Simulation summary

## hexagonal MgTe2Zr [P63/mmc]
MACE-MPA-0+D3(BJ) (machine-learned potential) results
heat of formation: -0.84 eV per atom

## rhombohedral Bi2LiO6Sc [R3]
LDA results
remark: doubtful: it includes the strain energy of another functional's geometry
heat of formation: -2.07 eV per atom

## monoclinic Ge2SiSn2 [Cm]
mBEEF results
remark: doubtful: it includes the strain energy of another functional's geometry
heat of formation: 0.11 eV per atom

## trigonal BaO6Pt2Sr [P3m1]
HSE06 results
remark: doubtful: it includes the strain energy of another functional's geometry
heat of formation: -1.56 eV per atom

## orthorhombic BInLi2S4 [Aem2]
PET-MAD-S 1.6 (machine-learned potential) results
heat of formation: -1.00 eV per atom

## monoclinic InLaMgZn2 [C2]
r²SCAN results
remark: doubtful: it includes the strain energy of another functional's geometry
heat of formation: -0.41 eV per atom

## hexagonal CeFSe [P63/mmc]
TM results
remark: doubtful: it includes the strain energy of another functional's geometry
heat of formation: -2.94 eV per atom

## rhombohedral O6Si3Sn [R3], R3 chemical order, 50% hetero-pairs
vdW-DF-cx results
remark: doubtful: it includes the strain energy of another functional's geometry
heat of formation: -1.93 eV per atom

## rhombohedral CdSe7Zn6 [R3m]
r²SCAN+SOC results
heat of formation: -0.82 eV per atom

## orthorhombic CGe3Hf2Si2 [Cmm2]
LDA results
remark: doubtful: it includes the strain energy of another functional's geometry
heat of formation: 0.14 eV per atom

## Zr4Pt2NiPd [P1], P1 order with 56% unlike pairs
r²SCAN+rVV10 results
remark: doubtful: it includes the strain energy of another functional's geometry
heat of formation: -0.87 eV per atom

## Nb2Ni7 [C2/m]
BEEF-vdW results
remark: doubtful: it includes the strain energy of another functional's geometry
heat of formation: -0.23 eV per atom